According to DFT (PBEsol), CsAsCl6 (R-3m) has an E_form of -0.94 eV/atom.

At the DFT (PBEsol) level, Cu4UO5 (I4/m) shows an average volume per atom of 11.5 A^3/atom.

At the DFT (r2SCAN) level, AgVO3 (C2/m) (on the lattice of AgTaO3) shows a strong-absorption onset (α = 10 μm⁻¹) of 2.505 eV, a n at 589 nm of 2.955, an imaginary part of the refractive index at 589 nm of 0.154 and a n at 193 nm of 1.908.

At the vdW-DF3-opt1 level, TiNbPtSi3 (Amm2) (remark: doubtful: it includes the strain energy of another functional's geometry) shows an E_form of -0.51 eV/atom.

According to MACE-MPA-0+D3(BJ) (machine-learned potential), Y2S2Se (C2/m) has an average volume per atom of 26.1 A^3/atom.

According to DFT (PBEsol), YFe2 (Fd-3m) has an E_form of -0.08 eV/atom.

According to hybrid DFT (HSE06), Au3AgIn3Bi2 (C222_1) has a computed bandgap of 0.00 eV.

At the r2SCAN+SOC level, CaPt6B2 (P6/mmm) (at 4.5 GPa) shows an average volume per atom of 15.9 A^3/atom.

At the DFT (PBEsol) level, La2Ta2C3 (C2/m) shows an average volume per atom of 17.0 A^3/atom.

At the PET-OMAD-S+D3(BJ) (machine-learned potential) level, HfSeS4 (P2/m) shows a compression modulus of 46 GPa.

At the DFT (PBEsol) level, In2BiSe (R-3m) shows an average volume per atom of 27.1 A^3/atom.

According to AM05, ZrNi2In5 (I4/mmm) (+1.5% biaxial strain in the (001) plane) has an average volume per atom of 18.5 A^3/atom.